DFT results

- Ni$_2$Cu$_4$Al in R3m, No. 160: EAM (force field) isotropic shear modulus μ (Hill approximation) 38.70 GPa, Young's modulus E in the Hill approximation 102.6 GPa, elastic stiffness constant C$_{11}$ 170.8 GPa, elastic stiffness constant C$_{12}$ 71.89 GPa, elastic stiffness constant C$_{13}$ 51.62 GPa, elastic stiffness constant C$_{33}$ 191.0 GPa
- CsFeI$_2$Br in C2/m, No. 12: DFT (PBEsol) isotropic shear modulus μ (Hill approximation) 3.28 GPa, Young's modulus E in the Hill approximation 8.67 GPa, frequency of the highest optical mode at Γ in the computed cell 259.0 cm-1, highest spin magnetic moment among all atomic sites 3.272 μB, Poisson's ratio ν$_H$ in the Hill approximation 0.321, v$_L$ (polycrystal) 1.687 km s⁻¹
- BaZn2Sb2 in P-3m1: PET-OMAD-S (machine-learned potential) isotropic shear modulus μ (Hill approximation) 8.25 GPa, Young's modulus E in the Hill approximation 23.37 GPa, elastic stiffness constant C$_{11}$ 80.97 GPa, elastic stiffness constant C$_{12}$ 25.13 GPa, elastic stiffness constant C$_{13}$ 32.92 GPa, elastic stiffness constant C$_{33}$ 72.44 GPa
- TiAlBrCl$_5$ in P1, No. 1: MACE-MPA-0 (machine-learned potential) isotropic shear modulus μ (Hill approximation) 23.73 GPa, Young's modulus E in the Hill approximation 55.25 GPa, frequency of the highest optical mode at Γ in the computed cell 293.1 cm-1, Poisson's ratio ν$_H$ in the Hill approximation 0.164, v$_L$ (polycrystal) 4.484 km s⁻¹, polycrystalline shear wave velocity 2.842 km s⁻¹
- CsScMnBr$_6$ in P312, No. 149: MACE-MPA-0 (machine-learned potential) isotropic shear modulus μ (Hill approximation) 5.81 GPa, Young's modulus E in the Hill approximation 15.44 GPa, elastic stiffness constant C$_{11}$ 34.36 GPa, elastic stiffness constant C$_{12}$ 19.31 GPa, elastic stiffness constant C$_{13}$ 9.54 GPa, elastic stiffness constant C$_{33}$ 13.04 GPa
- RbLiH2Br4 in I222: PET-MAD-S 1.6 (machine-learned potential) isotropic shear modulus μ (Hill approximation) 6.09 GPa, Young's modulus E in the Hill approximation 15.68 GPa, frequency of the highest optical mode at Γ in the computed cell 834.1 cm-1, Poisson's ratio ν$_H$ in the Hill approximation 0.287, v$_L$ (polycrystal) 2.546 km s⁻¹, polycrystalline shear wave velocity 1.392 km s⁻¹
- Ti$_3$NbFe$_2$ in P4/mmm, No. 123: MACE-MPA-0 (machine-learned potential) isotropic shear modulus μ (Hill approximation) 52.36 GPa, Young's modulus E in the Hill approximation 142.2 GPa, elastic stiffness constant C$_{11}$ 257.1 GPa, elastic stiffness constant C$_{12}$ 121.1 GPa, elastic stiffness constant C$_{13}$ 135.5 GPa, elastic stiffness constant C$_{33}$ 203.5 GPa
- AgLiCdSiSe$_4$ in I-4, No. 82: PET-OMAD-S+D3(BJ) (machine-learned potential) isotropic shear modulus μ (Hill approximation) 13.86 GPa, Young's modulus E in the Hill approximation 38.03 GPa, elastic stiffness constant C$_{11}$ 64.68 GPa, elastic stiffness constant C$_{12}$ 47.16 GPa, elastic stiffness constant C$_{13}$ 40.83 GPa, elastic stiffness constant C$_{33}$ 60.44 GPa
- CrCoPt2 in P4/mmm: PET-OMat-S (machine-learned potential) isotropic shear modulus μ (Hill approximation) 108.8 GPa, Young's modulus E in the Hill approximation 269.4 GPa, elastic stiffness constant C$_{11}$ 260.3 GPa, elastic stiffness constant C$_{12}$ 120.3 GPa, elastic stiffness constant C$_{13}$ 127.1 GPa, elastic stiffness constant C$_{33}$ 268.6 GPa
- BaSrAl$_4$O$_8$ in P1, No. 1: rigid-ion Morse (force field) isotropic shear modulus μ (Hill approximation) 35.63 GPa, Young's modulus E in the Hill approximation 90.68 GPa, frequency of the highest optical mode at Γ in the computed cell 877.8 cm-1, Poisson's ratio ν$_H$ in the Hill approximation 0.272, v$_L$ (polycrystal) 5.381 km s⁻¹, polycrystalline shear wave velocity 3.009 km s⁻¹
- Tl2HgSiTe4 in I-42m: PET-OMat-S (machine-learned potential) isotropic shear modulus μ (Hill approximation) 7.14 GPa, Young's modulus E in the Hill approximation 19.17 GPa, elastic stiffness constant C$_{11}$ 28.94 GPa, elastic stiffness constant C$_{12}$ 15.91 GPa, elastic stiffness constant C$_{13}$ 12.13 GPa, elastic stiffness constant C$_{33}$ 46.19 GPa
- BaTiS4 in C2/c: DFT (PBEsol) isotropic shear modulus μ (Hill approximation) 12.54 GPa, Young's modulus E in the Hill approximation 33.66 GPa, Poisson's ratio ν$_H$ in the Hill approximation 0.342, v$_L$ (polycrystal) 4.009 km s⁻¹, polycrystalline shear wave velocity 1.966 km s⁻¹
- Ag$_2$BiInS$_4$ in Pmn2$_1$, No. 31: DFT (PBEsol) (remark: doubtful: it relaxed to a cell whose proportions differ from the given one's by over 8%) isotropic shear modulus μ (Hill approximation) 7.09 GPa, Young's modulus E in the Hill approximation 20.36 GPa, Poisson's ratio ν$_H$ in the Hill approximation 0.435
- RbCdInCl6 in P312: PET-OMAD-S+D3(BJ) (machine-learned potential) isotropic shear modulus μ (Hill approximation) 6.63 GPa, Young's modulus E in the Hill approximation 17.77 GPa, elastic stiffness constant C$_{11}$ 40.92 GPa, elastic stiffness constant C$_{12}$ 22.92 GPa, elastic stiffness constant C$_{13}$ 15.18 GPa, elastic stiffness constant C$_{33}$ 14.37 GPa
- Hg$_2$Zn$_2$STe$_3$ in Cm, No. 8: Stillinger-Weber (force field) isotropic shear modulus μ (Hill approximation) 19.38 GPa, Young's modulus E in the Hill approximation 51.93 GPa, Poisson's ratio ν$_H$ in the Hill approximation 0.340, v$_L$ (polycrystal) 3.416 km s⁻¹, polycrystalline shear wave velocity 1.682 km s⁻¹, θ$_D$ from the mean sound velocity 183.7 K
- GeSb$_2$Se$_2$Te$_2$ in R-3m, No. 166: MACE-MPA-0 (machine-learned potential) isotropic shear modulus μ (Hill approximation) 11.35 GPa, Young's modulus E in the Hill approximation 31.36 GPa, elastic stiffness constant C$_{11}$ 64.03 GPa, elastic stiffness constant C$_{12}$ 30.62 GPa, elastic stiffness constant C$_{13}$ 37.97 GPa, elastic stiffness constant C$_{33}$ 56.13 GPa
- MgLi$_2$SiSeS$_3$ in Cm, No. 8: PET-OMat-S (machine-learned potential) isotropic shear modulus μ (Hill approximation) 19.66 GPa, Young's modulus E in the Hill approximation 50.93 GPa, frequency of the highest optical mode at Γ in the computed cell 502.8 cm-1, mixing energy relative to MgLi$_2$SiS$_4$ and MgLi$_2$SiSe$_4$ in the I-42m structure 3.606 meV atom⁻¹, Poisson's ratio ν$_H$ in the Hill approximation 0.295, v$_L$ (polycrystal) 5.347 km s⁻¹
- Mg$_5$Rh$_4$Ga$_2$ in P-1, No. 2: PET-OMat-S (machine-learned potential) isotropic shear modulus μ (Hill approximation) 35.46 GPa, Young's modulus E in the Hill approximation 94.88 GPa, Poisson's ratio ν$_H$ in the Hill approximation 0.338, v$_L$ (polycrystal) 4.854 km s⁻¹, polycrystalline shear wave velocity 2.402 km s⁻¹, θ$_D$ from the mean sound velocity 315.2 K
- Ag$_2$CdSiS$_2$Se$_2$ in Fmm2, No. 42: PET-OMAD-S (machine-learned potential) isotropic shear modulus μ (Hill approximation) 14.87 GPa, Young's modulus E in the Hill approximation 41.23 GPa, Poisson's ratio ν$_H$ in the Hill approximation 0.386, v$_L$ (polycrystal) 3.939 km s⁻¹, polycrystalline shear wave velocity 1.695 km s⁻¹, θ$_D$ from the mean sound velocity 199.9 K
- Ba$_5$Se$_4$Te in Immm, No. 71: MACE-MPA-0 (machine-learned potential) isotropic shear modulus μ (Hill approximation) 21.94 GPa, Young's modulus E in the Hill approximation 54.88 GPa, Poisson's ratio ν$_H$ in the Hill approximation 0.251, v$_L$ (polycrystal) 3.679 km s⁻¹, polycrystalline shear wave velocity 2.121 km s⁻¹, θ$_D$ from the mean sound velocity 207.7 K
- LaAl in Cmcm, No. 63: PET-OMAD-S (machine-learned potential) isotropic shear modulus μ (Hill approximation) 34.47 GPa, Young's modulus E in the Hill approximation 85.20 GPa, Poisson's ratio ν$_H$ in the Hill approximation 0.236, v$_L$ (polycrystal) 4.290 km s⁻¹, polycrystalline shear wave velocity 2.523 km s⁻¹, θ$_D$ from the mean sound velocity 283.1 K
- chalcopyrite AgInS2 in I-42d: PET-MAD-S 1.6 (machine-learned potential) isotropic shear modulus μ (Hill approximation) 10.48 GPa, Young's modulus E in the Hill approximation 29.54 GPa, elastic stiffness constant C$_{11}$ 63.55 GPa, elastic stiffness constant C$_{12}$ 51.82 GPa, elastic stiffness constant C$_{13}$ 50.09 GPa, elastic stiffness constant C$_{33}$ 59.93 GPa
- zinc-blende AlP in F-43m: r2SCAN meta-GGA isotropic shear modulus μ (Hill approximation) 51.61 GPa, Young's modulus E in the Hill approximation 130.1 GPa, elastic stiffness constant C$_{11}$ 137.3 GPa, elastic stiffness constant C$_{12}$ 67.15 GPa, elastic stiffness constant C$_{44}$ 66.83 GPa, Poisson's ratio ν$_H$ in the Hill approximation 0.261
- Ti$_3$RePd$_{10}$Cu$_2$ in Pmmm, No. 47: SevenNet-l3i5 (machine-learned potential) isotropic shear modulus μ (Hill approximation) 51.66 GPa, Young's modulus E in the Hill approximation 140.8 GPa, frequency of the highest optical mode at Γ in the computed cell 239.7 cm-1, mixing energy relative to Ti$_2$Pd$_5$Cu and Re$_2$Pd$_5$Cu in the I4/mmm structure -9.952 meV atom⁻¹, Poisson's ratio ν$_H$ in the Hill approximation 0.363, v$_L$ (polycrystal) 4.759 km s⁻¹